First-principles data

formula & symmetry & system & functional & remark & result \\
\hline
B20 manganese silicide & - & - & r2SCAN+DMFT at 600 K with a fixed double counting, paramagnetic, with an assumed rate for phonons & - & paramagnet's resistivity at 600 K by DMFT 173 μΩ cm \\
Co8 Cu1 Hf3 & R3m & u: 6.9, double counting: fixed, bands: pbesol, kelvin: 600 & PBEsol+DMFT at 600 K with U = 6.9 eV and a fixed double counting, paramagnetic, with an assumed rate for phonons & with mostly assumed scattering & paramagnet's resistivity at 600 K by DMFT 99 μΩ cm; paramagnet's Seebeck coefficient at 600 K by DMFT -21.7 μV/K \\
Co2 Fe15 Nd2 & R-3m & j: 1.1, double counting: fixed, bands: r2scan, kelvin: 600 & r2SCAN+DMFT at 600 K with J = 1.1 eV and a fixed double counting, paramagnetic, with an assumed rate for phonons & - & paramagnet's resistivity at 600 K by DMFT 122 μΩ cm; paramagnet's Seebeck coefficient at 600 K by DMFT -5 μV/K \\
Co1 Ga1 Mn1 & I4mm & j: 0.3, double counting: fixed, bands: r2scan, kelvin: 600 & r2SCAN+DMFT at 600 K with J = 0.3 eV and a fixed double counting, paramagnetic, with an assumed rate for phonons & with mostly assumed scattering & paramagnet's resistivity at 600 K by DMFT 65 μΩ cm \\
cubic perovskite SrCrO3 & Pm-3m & double counting: following, bands: pbesol, kelvin: 600 & PBEsol+DMFT at 600 K, paramagnetic, with an assumed rate for phonons & - & paramagnet's resistivity at 600 K by DMFT 220 μΩ cm; paramagnet's Seebeck coefficient at 600 K by DMFT 32 μV/K \\
Fe2Co3Ge & P-3m1 & j: 0.3, double counting: fixed, bands: r2scan, kelvin: 600 & r2SCAN+DMFT at 600 K with J = 0.3 eV and a fixed double counting, paramagnetic, with an assumed rate for phonons & - & paramagnet's resistivity at 600 K by DMFT 65.9 μΩ cm \\
L10-ordered MnGa & - & - & r2SCAN+DMFT at 600 K with a fixed double counting, paramagnetic, with an assumed rate for phonons & - & paramagnet's resistivity at 600 K by DMFT 179 μΩ cm; paramagnet's Seebeck coefficient at 600 K by DMFT 1 μV/K \\
Mn6 Rh1 Ru1 & P4/mmm & j: 0.58, double counting: fixed, bands: r2scan, kelvin: 600 & r2SCAN+DMFT at 600 K with J = 0.58 eV and a fixed double counting, paramagnetic, with an assumed rate for phonons & - & paramagnet's resistivity at 600 K by DMFT 42 μΩ cm \\
FeB-type manganese monoboride & Pnma & j: 1.1, double counting: fixed, bands: r2scan, kelvin: 600 & r2SCAN+DMFT at 600 K with J = 1.1 eV and a fixed double counting, paramagnetic, with an assumed rate for phonons & - & paramagnet's resistivity at 600 K by DMFT 160 μΩ cm; paramagnet's Seebeck coefficient at 600 K by DMFT 1 μV/K \\
Heusler Co2MnSi & - & j: 0.6, double counting: fixed, bands: r2scan, kelvin: 600 & r2SCAN+DMFT at 600 K with J = 0.6 eV and a fixed double counting, paramagnetic, with an assumed rate for phonons & - & paramagnet's resistivity at 600 K by DMFT 168 μΩ cm; paramagnet's Seebeck coefficient at 600 K by DMFT -23 μV/K \\
Ba4 O12 Ru3 Zr1 & R-3m & double counting: fixed, bands: r2scan, kelvin: 600 & r2SCAN+DMFT at 600 K with a fixed double counting, paramagnetic, with an assumed rate for phonons & - & paramagnet's resistivity at 600 K by DMFT 1066 μΩ cm; paramagnet's Seebeck coefficient at 600 K by DMFT 14.1 μV/K \\
alpha-Sr2VO4 & I4/mmm & u: 8.0, double counting: following, bands: r2scan, kelvin: 600 & r2SCAN+DMFT at 600 K with U = 8 eV, paramagnetic, with an assumed rate for phonons & - & paramagnet's resistivity at 600 K by DMFT 316 μΩ cm \\
B2 Fe5 Y1 & Immm & j: 1.2, double counting: fixed, bands: r2scan, kelvin: 600 & r2SCAN+DMFT at 600 K with J = 1.2 eV and a fixed double counting, paramagnetic, with an assumed rate for phonons & - & paramagnet's resistivity at 600 K by DMFT 132 μΩ cm; paramagnet's Seebeck coefficient at 600 K by DMFT -2 μV/K \\